Simulation summary

Task: estimate the r²SCAN+rVV10 result for Pb$_{4}$SnTe$_{5}$ (R$\bar{3}$m).
Answer: bulk modulus 45 GPa

Task: estimate the GGA-PBE result for Ba$_{2}$CuTaO$_{6}$ (Fm$\bar{3}$m).
Answer: largest atomic moment 0.78 μB, magnetisation 0.00 T and lead of parallel spins over the best other order -133 meV per magnetic atom

Q: What does r²SCAN+U give for FeO$_{2}$ (I$\bar{4}$)?
A: The net magnetic moment is 0.33 μB/atom.

Task: estimate the r2SCAN meta-GGA result for AgCuSe (P4/nmm).
Answer: net magnetic moment 0.00 μB/atom